SOGGA run on KAlS2 (R-3m, rhombohedral) finished: static dielectric constant κ = 10.6
r²SCAN run on AlGa3S2Te4 (P1, triclinic) finished: static dielectric constant κ = 10.5
PBEsol run on LaSnSbO6 (P312, trigonal) finished: static dielectric constant κ = 14.6
r²SCAN run on Lu2OSeF2 (R-3m, rhombohedral), ε_biax = -1% in the (11-20) plane finished: static dielectric constant κ = 14.4
PBEsol run on tetragonal AgGaS2 (remark: doubtful) finished: static dielectric constant κ = 10.2; vs observed: static permittivity = 8.37 (chalcopyrite)
r2SCAN+D4 run on ZnAlBO4 (I-4, tetragonal), ε_biax = -1.6% in the (001) plane finished: static dielectric constant κ = 6.5
r2SCAN+D3(BJ) run on Li2CdSiSeSTe2 (Cm, monoclinic) (remark: doubtful) finished: static dielectric constant κ = 8.8
PBEsol run on ZnAl2SnN4 (I-4, tetragonal) finished: static dielectric constant κ = 10.3